formula, space group, theory, result
orthorhombic H3K2Rb, "Immm, no. 71", PET-MAD-S 1.6 (machine-learned potential), shear modulus (Hill average) 6.04 GPa; Young's modulus (Hill average) 15.46 GPa; Poisson's ratio (Hill average) 0.280; longitudinal speed of sound in a polycrystal 3.280 km/s; transverse speed of sound in a polycrystal 1.812 km/s; elastic Debye temperature 205.4 K
rhombohedral AlGa5InSb7, "R3m, no. 160", PET-OMat-S (machine-learned potential), shear modulus (Hill average) 25.81 GPa; Young's modulus (Hill average) 64.44 GPa; elastic constant C11 80.42 GPa; elastic constant C12 25.34 GPa; elastic constant C13 20.97 GPa; elastic constant C33 88.91 GPa
monoclinic S4TeZr, "P2/m, no. 10", rVV10, shear modulus (Hill average) 22.21 GPa; Young's modulus (Hill average) 55.31 GPa; Poisson's ratio (Hill average) 0.245
tetragonal Hg3Mg2Te5, "I-4m2, no. 119", SevenNet-l3i5 (machine-learned potential), shear modulus (Hill average) 11.72 GPa; Young's modulus (Hill average) 31.52 GPa; elastic constant C11 53.27 GPa; elastic constant C12 19.52 GPa; elastic constant C13 29.26 GPa; elastic constant C33 41.97 GPa
trigonal CsO6SbTe, "P312, no. 149", MACE-MPA-0 (machine-learned potential), shear modulus (Hill average) 20.90 GPa; Young's modulus (Hill average) 54.21 GPa; elastic constant C11 138.8 GPa; elastic constant C12 61.31 GPa; elastic constant C13 12.89 GPa; elastic constant C33 41.16 GPa
orthorhombic MoSiV2, "Ama2, no. 40", PET-MAD-S 1.6 (machine-learned potential), shear modulus (Hill average) 123.2 GPa; Young's modulus (Hill average) 310.9 GPa; Poisson's ratio (Hill average) 0.262; longitudinal speed of sound in a polycrystal 7.371 km/s; transverse speed of sound in a polycrystal 4.189 km/s; elastic Debye temperature 584.4 K
SrPbSb2O4Cl2, Amm2, MACE-MPA-0+D3(BJ) (machine-learned potential), shear modulus (Hill average) 25.90 GPa; Young's modulus (Hill average) 66.85 GPa; Poisson's ratio (Hill average) 0.291; longitudinal speed of sound in a polycrystal 3.850 km/s; transverse speed of sound in a polycrystal 2.091 km/s; elastic Debye temperature 260.9 K
rhombohedral CrMo3Ti2, "R-3m, no. 166", MACE-MPA-0 (machine-learned potential), shear modulus (Hill average) 63.35 GPa; Young's modulus (Hill average) 170.8 GPa; highest zone-centre vibration of the computed cell 262.8 cm⁻¹; energy of mixing from TiCr2 and TiMo2 in the Fd-3m structure 30.19 meV/atom; Poisson's ratio (Hill average) 0.348; longitudinal speed of sound in a polycrystal 5.990 km/s
tetragonal Cu2Sc3Zr, "P4/mmm, no. 123", PET-OMat-S (machine-learned potential), shear modulus (Hill average) 37.66 GPa; Young's modulus (Hill average) 97.33 GPa; elastic constant C11 118.3 GPa; elastic constant C12 54.41 GPa; elastic constant C13 62.83 GPa; elastic constant C33 105.8 GPa
tetragonal AgCdCuGeSe4, "I-4, no. 82", PBEsol, shear modulus (Hill average) 19.10 GPa; Young's modulus (Hill average) 51.91 GPa; elastic constant C11 78.65 GPa; elastic constant C12 55.17 GPa; elastic constant C13 53.10 GPa; elastic constant C33 72.30 GPa
tetragonal B4Ga3P7, "I-4m2, no. 119", MACE-MPA-0 (machine-learned potential), shear modulus (Hill average) 54.66 GPa; Young's modulus (Hill average) 139.3 GPa; elastic constant C11 168.8 GPa; elastic constant C12 40.62 GPa; elastic constant C13 83.74 GPa; elastic constant C33 186.5 GPa
tetragonal BeMgP4Pb2, "I-4, no. 82", PBEsol, shear modulus (Hill average) 29.88 GPa; Young's modulus (Hill average) 77.03 GPa; elastic constant C11 82.69 GPa; elastic constant C12 49.09 GPa; elastic constant C13 47.32 GPa
tetragonal AlRhRuTi, "P4mm, no. 99", PET-OMAD-S (machine-learned potential), shear modulus (Hill average) 103.9 GPa; Young's modulus (Hill average) 266.0 GPa; elastic constant C11 335.2 GPa; elastic constant C12 147.7 GPa; elastic constant C13 123.5 GPa; elastic constant C33 355.5 GPa
SrCaAuSb, F-43m, PET-OMAD-S (machine-learned potential), shear modulus (Hill average) 22.37 GPa; Young's modulus (Hill average) 57.57 GPa; elastic constant C11 89.76 GPa; elastic constant C12 22.66 GPa; elastic constant C44 16.96 GPa; Poisson's ratio (Hill average) 0.287
orthorhombic BGaIn2P3Sb, "Pmm2, no. 25", PET-OMAD-S (machine-learned potential), shear modulus (Hill average) 31.59 GPa; Young's modulus (Hill average) 82.77 GPa; highest zone-centre vibration of the computed cell 609.0 cm⁻¹; energy of mixing from In2GaBSb4 and In2GaBP4 in the Pmm2 structure -1.644 meV/atom; Poisson's ratio (Hill average) 0.310; Vickers hardness (empirical estimate) 4.771 GPa
rhombohedral HfO3Zn, "R-3, no. 148", PBEsol, shear modulus (Hill average) 39.80 GPa; Young's modulus (Hill average) 110.7 GPa; elastic constant C11 298.6 GPa; elastic constant C12 167.6 GPa; elastic constant C13 101.2 GPa
monoclinic Hf2N2VZr, "Pm, no. 6", SevenNet-l3i5 (machine-learned potential), shear modulus (Hill average) 64.88 GPa; Young's modulus (Hill average) 175.2 GPa; Poisson's ratio (Hill average) 0.350; longitudinal speed of sound in a polycrystal 5.259 km/s; transverse speed of sound in a polycrystal 2.525 km/s; elastic Debye temperature 347.9 K
orthorhombic NbPt8V, "Cmmm, no. 65", PET-OMat-S (machine-learned potential), shear modulus (Hill average) 77.48 GPa; Young's modulus (Hill average) 208.8 GPa; Poisson's ratio (Hill average) 0.348; longitudinal speed of sound in a polycrystal 4.270 km/s; transverse speed of sound in a polycrystal 2.063 km/s; elastic Debye temperature 276.6 K
tetragonal CsK3Se2, "P-4m2, no. 115", PET-MAD-S 1.6 (machine-learned potential), shear modulus (Hill average) 5.54 GPa; Young's modulus (Hill average) 14.87 GPa; elastic constant C11 23.97 GPa; elastic constant C12 13.20 GPa; elastic constant C13 9.67 GPa; elastic constant C33 27.76 GPa
tetragonal Cu2IrZn, "P4/mmm, no. 123", SevenNet-0 (machine-learned potential), shear modulus (Hill average) 35.69 GPa; Young's modulus (Hill average) 99.69 GPa; elastic constant C11 186.9 GPa; elastic constant C12 170.9 GPa; elastic constant C13 135.0 GPa; elastic constant C33 194.7 GPa
RbAgTiF6, P312, PBEsol, shear modulus (Hill average) 7.11 GPa; Young's modulus (Hill average) 19.27 GPa; elastic constant C11 45.23 GPa; elastic constant C12 33.94 GPa; elastic constant C13 13.95 GPa
orthorhombic Hg3S2Te, "Imm2, no. 44", Stillinger-Weber (force field), shear modulus (Hill average) 19.17 GPa; Young's modulus (Hill average) 51.76 GPa; Poisson's ratio (Hill average) 0.350; longitudinal speed of sound in a polycrystal 3.231 km/s; transverse speed of sound in a polycrystal 1.553 km/s; elastic Debye temperature 172.0 K
tetragonal RuY2Zn, "P4/mmm, no. 123", MACE-MPA-0 (machine-learned potential), shear modulus (Hill average) 34.02 GPa; Young's modulus (Hill average) 88.27 GPa; elastic constant C11 140.8 GPa; elastic constant C12 55.55 GPa; elastic constant C13 54.49 GPa; elastic constant C33 76.01 GPa
ZrAgAu4, F-43m, EAM (force field), shear modulus (Hill average) 29.57 GPa; Young's modulus (Hill average) 82.69 GPa; elastic constant C11 163.5 GPa; elastic constant C12 121.5 GPa; elastic constant C44 37.23 GPa; Poisson's ratio (Hill average) 0.398
orthorhombic AsIn2S6Sb, "Pmn21, no. 31", PET-OMAD-S (machine-learned potential), shear modulus (Hill average) 13.86 GPa; Young's modulus (Hill average) 35.14 GPa; Poisson's ratio (Hill average) 0.268; longitudinal speed of sound in a polycrystal 3.145 km/s; transverse speed of sound in a polycrystal 1.771 km/s; elastic Debye temperature 205.5 K
tetragonal Se3TeZr4, "I4mm, no. 107", SevenNet-l3i5 (machine-learned potential), shear modulus (Hill average) 20.79 GPa; Young's modulus (Hill average) 51.97 GPa; highest zone-centre vibration of the computed cell 210.4 cm⁻¹; energy of mixing from ZrSe and ZrTe in the P4/nmm structure -7.647 meV/atom; Poisson's ratio (Hill average) 0.250; longitudinal speed of sound in a polycrystal 3.160 km/s
rhombohedral Cu3Se3TaTe, "R3m, no. 160", PET-OMat-S (machine-learned potential), shear modulus (Hill average) 20.94 GPa; Young's modulus (Hill average) 51.90 GPa; elastic constant C11 59.28 GPa; elastic constant C12 18.08 GPa; elastic constant C13 21.42 GPa; elastic constant C33 58.60 GPa
monoclinic AlCsS2, "C2/c, no. 15", MACE-MPA-0 (machine-learned potential), shear modulus (Hill average) 5.66 GPa; Young's modulus (Hill average) 14.90 GPa; Poisson's ratio (Hill average) 0.316; longitudinal speed of sound in a polycrystal 2.705 km/s; transverse speed of sound in a polycrystal 1.403 km/s; elastic Debye temperature 146.7 K
rhombohedral Hg3Se5Zn2, "R3m, no. 160", PBEsol, shear modulus (Hill average) 17.72 GPa; Young's modulus (Hill average) 48.02 GPa; elastic constant C11 79.63 GPa; elastic constant C12 40.17 GPa; elastic constant C13 39.95 GPa; elastic constant C33 98.35 GPa
orthorhombic Ni5Ta, "Cmmm, no. 65", EAM (force field), shear modulus (Hill average) 89.14 GPa; Young's modulus (Hill average) 233.4 GPa; Poisson's ratio (Hill average) 0.309; longitudinal speed of sound in a polycrystal 5.330 km/s; transverse speed of sound in a polycrystal 2.802 km/s; elastic Debye temperature 412.5 K
trigonal CaO6SeSi, "P312, no. 149", SevenNet-0 (machine-learned potential), shear modulus (Hill average) 64.96 GPa; Young's modulus (Hill average) 165.6 GPa; elastic constant C11 301.1 GPa; elastic constant C12 112.8 GPa; elastic constant C13 54.59 GPa; elastic constant C33 148.0 GPa
rhombohedral BaIrLa2, "R3m, no. 160", MACE-MPA-0 (machine-learned potential), shear modulus (Hill average) 10.84 GPa; Young's modulus (Hill average) 27.97 GPa; elastic constant C11 47.89 GPa; elastic constant C12 20.31 GPa; elastic constant C13 10.71 GPa; elastic constant C33 29.40 GPa